DFT results

## rocksalt OZn, (331) slab
r2SCAN results
γ_surf: 1.38 J m-2

## CaCu2Si2 (space group I4/mmm)
r2SCAN results
heat of formation: -0.43 eV/atom

## Rb7BaSbTe3 (space group Immm)
r2SCAN+rVV10 results
theoretical density: 3.38 g/cm³
decomposition energy ΔEd (compound minus competing phases): 38 meV atom⁻¹
cohesive energy per atom: 2.63 eV/atom

## V2W (space group Cmme), (001) slab
r2SCAN results
γ_surf: 2.69 J m-2

## GaO48W12Y11 (space group P1)
r2SCAN+U results
shear modulus G: 67 GPa
tensile modulus: 174 GPa

## NiO28PTi7V7 (space group P1)
r2SCAN+U results
remark: the magnetic order is undecided
total magnetic moment per atom: 0.18 μB/atom

## Ga14GeN16Zn (space group P-4m2)
r2SCANh results
volume per atom: 11.3 Å^3/atom

## LuNiSn (space group Pnma), (201) surface, no spin
r2SCAN results
γ_surf: 1.39 J m-2

## GdHfO4Rb (space group P-42_1m)
r2SCAN results
incompressibility: 89 GPa

## Cs3ErAs2 (space group Pccm), (100) surface
r2SCAN results
remark: may be polar
γ_surf: 0.33 J m-2

## Be5Cu3Fe2O5 (space group P3m1)
r2SCAN results
remark: the magnetic order is undecided
total magnetic moment per atom: 0.40 μB/atom

## LiScTe2 (space group P-3m1), (10-11) slab
r2SCAN results
γ_surf: 0.43 J m-2